Calculated properties

According to PBE, hexagonal ordered Co2Ge0.5Si0.5 (P-6m2) has a density of electronic states g(E) within roughly 0.2 eV on either side of the Fermi level of 1.022 states/eV per atom.
According to PBE, tetragonal SnWS5 (tin tungsten sulfide) (I4mm) has a density of electronic states g(E) within roughly 0.2 eV on either side of the Fermi level of 0.395 states/eV per atom.
At the PBEsol level, cubic intermetallic FePt (Pm-3m) shows a density of electronic states g(E) within roughly 0.2 eV on either side of the Fermi level of 1.395 states/eV per atom, an average Fermi velocity of 3.145 10⁵ m/s, a spin polarization around the Fermi energy of -80.60 % and a largest atomic spin magnetic moment of 2.979 μ_B. Experimentally, FePt (CuAuI type, P4/mmm) has an ordered moment of 2.8 μB (for Fe, 300 K, atomically ordered).
At the WC level, L10 TiGa ((001) in-plane biaxial strain of +0.8%) shows a density of electronic states g(E) within roughly 0.2 eV on either side of the Fermi level of 0.694 states/eV per atom and an average Fermi velocity of 4.250 10⁵ m/s.
According to PBE+D2, hexagonal ScBN2 (P-6m2) has a density of electronic states g(E) within roughly 0.2 eV on either side of the Fermi level of 0.399 states/eV per atom and an average Fermi velocity of 1.775 10⁵ m/s.
At the PBE+D3(BJ) level, tetragonal CuAlO2 (copper aluminum oxide) (I4mm) (at a pressure of 8 GPa) shows a density of electronic states g(E) within roughly 0.2 eV on either side of the Fermi level of 0.316 states/eV per atom and an average Fermi velocity of 3.143 10⁵ m/s.
At the PBEsol level, anti-rutile Ti2N (+1.5% strain applied along the [100] axis) shows a density of electronic states g(E) within roughly 0.2 eV on either side of the Fermi level of 0.493 states/eV per atom.
At the r2SCAN+rVV10 level, WTiSSe3 (P3m1) (-4.5% biaxial strain in the (0001) plane) shows a density of electronic states g(E) within roughly 0.2 eV on either side of the Fermi level of 0.241 states/eV per atom.
At the LDA level, cubic intermetallic LiIrGa2 (Fm-3m) shows a density of electronic states g(E) within roughly 0.2 eV on either side of the Fermi level of 0.379 states/eV per atom, an average Fermi velocity of 8.280 10⁵ m/s, a Voigt–Reuss–Hill shear modulus of 38.94 GPa, an E_VRH of 107.2 GPa, a C11 of 156.0 GPa and a C12 of 138.0 GPa.
According to LDA, hexagonal Ga2NP (P-6m2) (remark: doubtful) has a density of electronic states g(E) within roughly 0.2 eV on either side of the Fermi level of 0.075 states/eV per atom.
At the PBE+U level, tetragonal Sr2FeCoO6 (strontium iron cobalt oxide) (P4/mmm) shows a density of electronic states g(E) within roughly 0.2 eV on either side of the Fermi level of 0.413 states/eV per atom, a spin polarization around the Fermi energy of -46.19 % and a largest atomic spin magnetic moment of 3.584 μ_B.
According to PBEsol, cubic intermetallic CoAl (P213) ((111) in-plane biaxial strain of +3.6%) has a density of electronic states g(E) within roughly 0.2 eV on either side of the Fermi level of 0.895 states/eV per atom, a total energy per atom referenced to zero strain of 26.77 meV atom⁻¹ and a mean biaxial stress (tension positive) of 9.503 GPa.
At the PBE level, trigonal intermetallic AgCuSnBi (P3m1) shows a density of electronic states g(E) within roughly 0.2 eV on either side of the Fermi level of 0.401 states/eV per atom, an average Fermi velocity of 8.193 10⁵ m/s, a directionally averaged bare plasma frequency of 6.630 eV, a basal-plane Drude plasma energy ħω_p of 7.224 eV, a Drude ħω_p (c-axis component) of 5.244 eV and a ρ × λ (directional average) of 12.06 10⁻¹⁶ Ω m².
According to r2SCAN, orthorhombic InBAsSb (Pmm2) has a density of electronic states g(E) within roughly 0.2 eV on either side of the Fermi level of 0.392 states/eV per atom and an average Fermi velocity of 7.104 10⁵ m/s.
According to PBE, orthorhombic RuTiS4 (ruthenium titanium sulfide) (Cmmm) has a density of electronic states g(E) within roughly 0.2 eV on either side of the Fermi level of 0.616 states/eV per atom.
At the PBEsol level, rutile VO2 ((110) in-plane biaxial strain of +2.25%) shows a density of electronic states g(E) within roughly 0.2 eV on either side of the Fermi level of 0.544 states/eV per atom, a spin polarization around the Fermi energy of 95.22 %, a largest atomic spin magnetic moment of 1.077 μ_B, a total energy per atom referenced to zero strain of 17.03 meV atom⁻¹ and a mean biaxial stress (tension positive) of 12.38 GPa.
According to optB88-vdW, HfCoGe2Si2 (R3m) (-3% biaxial strain in the (11-20) plane) has a density of electronic states g(E) within roughly 0.2 eV on either side of the Fermi level of 0.278 states/eV per atom.
At the SCAN level, Ta3Nb2P5 (Cm) shows a density of electronic states g(E) within roughly 0.2 eV on either side of the Fermi level of 0.148 states/eV per atom.
According to r2SCAN, orthorhombic GeSiCSn (Pmm2) has a density of electronic states g(E) within roughly 0.2 eV on either side of the Fermi level of 0.289 states/eV per atom and an average Fermi velocity of 8.179 10⁵ m/s.
At the LDA level, orthorhombic Ti3MoSi3Ge (Pmm2) ((001) in-plane biaxial strain of +1.2%) shows a density of electronic states g(E) within roughly 0.2 eV on either side of the Fermi level of 0.623 states/eV per atom.
At the LDA level, tetragonal intermetallic RuNiGaAl (P4mm) (-3% biaxial (001) strain at constant perpendicular cell length) shows a density of electronic states g(E) within roughly 0.2 eV on either side of the Fermi level of 0.332 states/eV per atom, an average Fermi velocity of 5.617 10⁵ m/s, a total energy per atom referenced to zero strain of 36.18 meV atom⁻¹ and a mean biaxial stress (tension positive) of -16.52 GPa.
At the AM05 level, cubic intermetallic PdCd3 (Pm-3m) (+3% strain applied along the [001] axis) shows a density of electronic states g(E) within roughly 0.2 eV on either side of the Fermi level of 0.305 states/eV per atom and an average Fermi velocity of 11.70 10⁵ m/s.
According to TPSS, VFe2Be (Fm-3m) (on the lattice of VFe2Al) (remark: doubtful) has a density of electronic states g(E) within roughly 0.2 eV on either side of the Fermi level of 0.809 states/eV per atom, an average Fermi velocity of 2.114 10⁵ m/s, a spin polarization around the Fermi energy of -84.78 % and a largest atomic spin magnetic moment of 0.748 μ_B.
At the rSCAN level, CdNaO2 (P4/mmm) shows a density of electronic states g(E) within roughly 0.2 eV on either side of the Fermi level of 0.950 states/eV per atom and an average Fermi velocity of 1.987 10⁵ m/s.